formula & symmetry & system & theory & remark & result \\
\hline
O interstitial in an amorphous Ga-Zn mixed oxide (Ga:Zn = 1:5 by moles of metal) & - & -1 charge state, O coordinated to three Zn atoms at 1.95, 1.95 and 2.02 Å & DFT-r2SCAN & a learned potential made the glass; a lower form of another sort isn't counted; the holes would rather be in the valence band & net charge on that O (Bader partitioning) -0.96 e \\
4H-SiC & - & H_i-N_C, at the k site of C, total magnetic moment 0 μ_B for q = +2 and 1 μ_B for q = +1 & DD-r²SCAN & it has rearranged away from the named sites; one charge is never the lowest (negative U); the pair isn't bound at some charges & charge-state transition level (2+/+) referenced to the VBM 2.05 eV; charge-state transition level (2+/+) under the CBM 1.45 eV \\
amorphous In-Ga-O with In:Ga = 1:5 & - & Ga atom (neighbours O at 1.83, 1.83 and 1.85 Å; nearest metal Ga at 2.84 Å; 1.91 Å from the defect) with the most spin in its sphere at an O vacancy (charge +1; the missing O was bonded to 4 Ga; nearest metals Ga at 1.9 Å, Ga at 2.2 Å, Ga at 2.3 Å, Ga at 2.4 Å and Ga at 3.5 Å) & DFT-r2SCAN & not checked against measurements; a learned potential made the glass; it may ionize in a larger cell; this method's Ga and In couplings were 30 to 70% too small in two measured radicals; the isotropic part lacks core polarization; this form is never the stable one in HSE06 & A_iso(⁶⁹Ga) 1894 MHz; smallest-magnitude principal component of the ⁶⁹Ga HFC tensor 1834 MHz; ⁶⁹Ga HFC tensor principal value of intermediate magnitude 1835 MHz; largest-magnitude ⁶⁹Ga A-tensor principal component 2012 MHz \\
α-cristobalite SiO2(101) with 4.9 single silanols per nm² & - & C atom (in a molecule with no bond to the surface; bonded to 3 H and C) of intact adsorbed butanal, coverage 0.61 per nm² & HSE06 ΔSCF on r²SCAN+rVV10 geometries & its lab check passed, but had no case like this; at best metastable, as a reacted form is lower & C 1s core-electron binding energy (CEBE) from the adsorbate-free substrate's vacuum level on a scale anchored to one measured line 290.45 eV \\
uncovered Ru(0001) compared with a SiOCH surrogate, methylated amorphous SiO2 carrying 2.8 Si-bound CH3 and 1.4 OH per nm² & - & initial uptake of tricarbonyl(trimethylenemethane)ruthenium after the inhibitor 2,2,6,6-tetramethyl-3,5-heptanedione (enol) (100 Pa; a full layer wherever it stays), precursor partial pressure 10 Pa & transition-state theory on optB88-vdW//r²SCAN+rVV10 (no better than guessing on published processes) & r2SCAN+rVV10 missed its lab check on sticking probabilities; first steps on ideal surfaces, not a film's selectivity; one patch of a glass that a learned potential made; the limits are for a further step that takes 1 s or no time; the slab may have a lower form; this approach missed its lab check on selectivity; uptake on Ru(0001) is rough; uptake on SiOCH may be too low & minimum log10 ratio of the uptake rate on Ru(0001) to that on SiOCH at 250 °C -9.6; minimum log10 ratio of the uptake rate on Ru(0001) to that on SiOCH at 350 °C -8.1; upper end of the range of log10(rate on Ru(0001) / rate on SiOCH) for uptake at 250 °C -7.9; upper end of the range of log10(rate on Ru(0001) / rate on SiOCH) for uptake at 350 °C -4.6 \\
CH3C(CH3)(O)N* dissociation to CH3C(CH3)N* + O* at the (111) surface of copper & - & - & optB88-vdW//rev-vdW-DF2 & the same calculation in rev-vdW-DF2 missed its lab check & Ea from the adsorbed reactant 0.17 eV \\
reaction C2F5Cl(g) + e⁻ → CF2Cl⁺(g) + CF3(g) + 2e⁻ & - & parent molecule: chloropentafluoroethane & ωB97M-V//ωB97X-D3(BJ) & - & 0 K thermochemical limit for the reaction 12.41 eV \\
Mn-doped antipolar orthorhombic Pbca ZrO2 with 9.38% Mn on the cation sites and 4.69% charge-compensating O vacancies on the O sites & - & cell and ions relaxed to zero stress, single Zr29Mn3O61 SQS cell & r²SCAN+rVV10 & not checked against measurements; a more distorted form of the stress-free polar phase is lower & ΔE relative to the polar Pca2_1 phase -12.7 meV per formula unit \\
the gas-phase dissociative electron attachment e⁻ + ZnH(SH) → Zn(SH) + H⁻ & - & - & PBE0-D3(BJ)//ωB97X-D3(BJ) & not checked against measurements & 0 K thermochemical limit for the reaction 2.60 eV \\
reaction of [Co(H2O)6]²⁺ with C5H10NO2S⁻ in water to give [Co(C5H10NO2S)(H2O)3]⁺ and 3 H2O & - & ligand, in any protonation state: L-methioninate & r²SCAN-D4/SMD//B3LYP-D4 with 12 explicit outer waters & the same calculation in ωB97M-V/SMD missed its lab check; the method's mean absolute error on like measurements is 1.9 log units & log10 of the association constant at 25 °C 10.7 \\
InN & - & Fe_In & DFT-r2SCAN & - & closest iron–nitrogen distance, charge state +3 1.78 Å; Fe off-site displacement, q = +3 0.01 Å; closest iron–nitrogen distance, charge state +2 1.85 Å; Fe off-site displacement, q = +2 0.01 Å; closest iron–nitrogen distance, charge state +1 1.94 Å; Fe off-site displacement, q = +1 0.01 Å \\
amorphous multicomponent oxide with In, Ga and Zn cations in a mole ratio of 2:2:1 & - & Zn atom (bonded to 4 O at 1.90 to 2.01 Å), no defects, quench #2 & DFT-r2SCAN & such values missed their lab check; a learned potential made the glass & ⁶⁷Zn quadrupole coupling constant (C_Q) 25.5 MHz; asymmetry parameter of the nuclear quadrupole interaction 0.10 \\
an adatom of Ge on free-standing monolayer 2H-MoS2 & - & - & dielectric-dependent range-separated hybrid r²SCAN & - & highest accessible stable charge state q 2 e; lower end of the range of stable charges 0.00 e \\
ZnInGaO4 & R3m, rhombohedral & Mg_In, ordered approximant, net defect charge +1 e & DFT-r2SCAN & - & smallest eigenvalue of the on-site force-constant matrix of Mg 5.2 eV/Å²; middle eigenvalue of the on-site force-constant matrix of Mg 13.2 eV/Å²; on-site force constant of Mg along the stiffest direction 13.6 eV/Å² \\
amorphous multicomponent oxide with In, Ga and Zn cations in a mole ratio of 1:1:2 & - & O atom (neighbours Ga at 1.80 Å (which has 4 O), Ga at 1.84 Å (4 O), Zn at 2.07 Å (4 O)), pristine, quenched model 2, 1 eV broadening, energies calibrated against the measured ZnO peak & r²SCAN with a full core hole & such values missed their lab check; a learned potential made the glass & O K-edge onset energy (σ = 0.25 Mb) 532.55 eV; O K-edge XAS centroid (528–548 eV) 538.59 eV; X-ray absorption peak energy Ep (O K edge, 1st of 3 peaks) 534.5 eV; absorption peak position E_peak at the O K edge (peak 2 of 3) 536.4 eV; E_peak (O K-edge absorption, peak 3 of 3) 539.4 eV \\
non-crystalline TiO2 with 4.1 OH groups per square nanometre and Ru(CO)3(tmm·H) grafted onto O by reaction of Ru(tmm)(CO)3 with a surface O-H group & - & reaction Ru(CO)3(tmm·H)* + H2 → Ru(CO)2(tmm·H)(H2)* + CO, in-plane cell area 1.46 nm², pressure of the gas 10 Pa & transition-state theory on r²SCAN+rVV10 & not checked against measurements; a lower path may exist; one patch of a glass that a learned potential made; with estimated vibrations & log₁₀ of the Arrhenius prefactor for the surface reaction starting from the adsorbed state, in s⁻¹, at 250 °C 12.1; log10 of the rate constant from the adsorbed state in s⁻¹ at 250 °C -3.1 \\
gas-phase dissociative ionization e⁻ + HfBr(NMe2)2 → HfBr(NMe2)⁺ + NMe2 + 2 e⁻ & - & - & ωB97M-V//ωB97X-D3(BJ) & not checked against measurements & 0 K thermochemical limit for the reaction 10.44 eV \\
β-Si3N4(0001) with 6.0 NH2 and 6.0 NH per nm² & - & N atom (in C6H18N3Zr; bonded to 2 C and Zr; accepting an H bond from N; one of 3 alike) of the adsorbed product of the step N-H* + Zr(NMe2)4 → N-Zr(NMe2)3* + HNMe2, coverage 0.67 per nm² & r²SCAN on r²SCAN+rVV10 geometries & the product may have lower forms & Bader atomic charge q(N) in the electronic ground state -1.30 e; Bader charge on N in the core-hole state, including the charge of the hole -1.21 e; core-hole-induced increase in the adsorbate's Bader electron count (overestimates CT) 0.16; CLS_max − CLS_min for N 1s over like atoms (initial state) 0.32 eV \\
non-crystalline Ta2O5 & - & over 5 supercells of 105 atoms each & rev-vdW-DF2 on r²SCAN+rVV10 geometries & a learned potential made the glass & calculated median band gap Eg at Γ (band tails included) 3.28 eV \\
gas-phase dissociation SeBr(NH2)⁻ (in loosely held pieces) → SeBr + NH2⁻ & - & - & ωB97M-V//ωB97X-D3(BJ) & not checked against measurements & energy of dissociation at 0 K 3.71 eV \\
gaseous TaI & - & - & PBE0-D3(BJ) & spin-orbit coupling is treated only roughly; a ground state's spin is unsure & interatomic distance between the central tantalum atom and the iodine atom of the ligand 2.608 Å; q(Ta) of the central atom, IAO 0.25 e; q_Bader(Ta), central atom 0.49 e \\
single In atom on free-standing graphene with a single C vacancy (biaxial tension, 6%) & - & - & HSE06+rVV10 on r²SCAN+rVV10 geometries & the same calculation in r2SCAN+rVV10 missed its lab check & depth of the deepest binding site below the free-atom energy (positive if bound) 4.27 eV; energy of the transition state for crossing the sheet, with the free atom as zero -4.05 eV \\
amorphous Ga-Zn-O with Ga:Zn = 5:1 & - & O atom (bonded to 4 Ga; to 3 Ga without the defect; 3.70 Å from the defect) at an O vacancy holding one H (charge +1; as H on metal; the missing O was bonded to 3 Ga; nearest metals Ga at 1.7 Å, Ga at 1.8 Å, Ga at 2.2 Å, Ga at 3.5 Å and Ga at 3.5 Å) & DFT-r2SCAN & not checked against measurements; a learned potential made the glass; without the cell's charged background, about 0.2 eV higher per unit of positive charge; with the core hole its sign may differ & O 1s binding energy shift in the initial-state approximation, relative to the O mean in the pristine film 0.20 eV; initial-state O 1s core-level shift (CLS) from the same atom's binding energy in the pristine structure -0.02 eV \\
gas-phase reaction Sn(CH2SiMe3)Cl3 → SnCl3 + CH2SiMe3 & - & - & ωB97M-V//PBE0-D3(BJ) & - & bond dissociation enthalpy, ΔH_298 295.3 kJ/mol; free energy change ΔG for the reaction at 298 K, 1 bar 236 kJ/mol; free energy change ΔG for the reaction at 500 K, 1 bar 193 kJ/mol; free energy change ΔG for the reaction at 700 K, 1 bar 151 kJ/mol \\